DFT results

When Mg4Si3GeN8 in P1 (-1.2% uniaxial strain along [010]) is calculated with r²SCAN, the strain energy per atom is 1.212 meV/atom and the uniaxial stress (+ tensile, − compressive) is -2.953 GPa. We ran r²SCAN+D3(BJ) on tetradymite-type Sb2SeTe2 in R-3m (+2.25% shear strain between [1-100] and [0001]) and found that its strain energy per atom is 0.763 meV/atom and its shear stress component is 0.331 GPa. When tetragonal BaO2 in I4/mmm (+1.5% shear strain between [001] and [110]) is calculated with GGA-PBEsol, the strain energy per atom is 0.350 meV/atom and the shear stress component is 0.472 GPa. We ran r²SCAN on BaCu2GeSe4 in I222 (-0.75% biaxial strain in the (001) plane) and found that its strain energy per atom is 0.656 meV/atom and its mean biaxial stress (tension positive) is -0.538 GPa. When GaAl₂P₂As in I-4m2, #119 (ε_[110] = +1.5%, uniaxial) is calculated with GFN1-xTB (tight binding), the strain energy per atom is 0.993 meV/atom and the uniaxial stress (+ tensile, − compressive) is 0.991 GPa. We ran Tersoff (force field) on Ge2Si in Imm2 (-4.5% uniaxial strain along [001], other dimensions held) and found that its strain energy per atom is 20.07 meV/atom and its uniaxial stress (+ tensile, − compressive) is -6.697 GPa. When pyrite-type SiN₂ (ε_[110] = +1%, uniaxial) is calculated with r²SCAN, the strain energy per atom is 1.868 meV/atom and the uniaxial stress (+ tensile, − compressive) is 8.131 GPa. We ran r²SCAN on Cd₃Hg₃Se₅Te in P3m1, #156 (-0.5% (10-10) biaxial strain) and found that its strain energy per atom is 0.243 meV/atom and its mean biaxial stress (tension positive) is -0.282 GPa. We ran mBEEF on Si7C in Pmm2 (-2.4% uniaxial strain along [010]) and found that its strain energy per atom is 7.075 meV/atom and its uniaxial stress (+ tensile, − compressive) is -5.537 GPa. We ran PET-OMat-S (machine-learned potential) on pyrochlore calcium pyrotantalate (ε_[111] = -4.5%, uniaxial) and found that its strain energy per atom is 22.48 meV/atom and its uniaxial stress (+ tensile, − compressive) is -12.06 GPa. When W₂AlC in P6₃/mmc, #194 (-0.75% (10-10) biaxial strain) is calculated with PET-MAD-S 1.6 (machine-learned potential), the strain energy per atom is 1.947 meV/atom and the mean biaxial stress (tension positive) is -3.149 GPa. We ran r²SCAN on Hg₂Mg₄SeTe₅ in P3m1, #156 (ε_[11-20] = +1.6%, uniaxial) and found that its strain energy per atom is 0.941 meV/atom and its uniaxial stress (+ tensile, − compressive) is 0.561 GPa.